We ran DFT-HSE06 on the H interstitial next to an O vacancy (H_i–V_O) in m-zirconia (charge -2, spin 1/2, on the O site with 4 Zr at a mean 2.21 Å, about C1 symmetry, nucleus: Zr with 1 H at 1.98 Å and 6 O at 2.12 to 2.31 Å, 3.28 Å from the atom with the most spin) (remark: hardly checked against measurements for such a metal; much of the isotropic part may be the PAW potential's error; the isotropic part is numerically unsure by about 3 MHz; the orbital term is left out, and may be large; the isotropic part lacks core polarization) and found that its ⁹¹Zr principal hyperfine coupling constant of smallest magnitude is -2.87 MHz, its A(⁹¹Zr) principal value (middle in magnitude) is 8.80 MHz and its largest-magnitude principal value of the ⁹¹Zr hyperfine tensor is 18.7 MHz.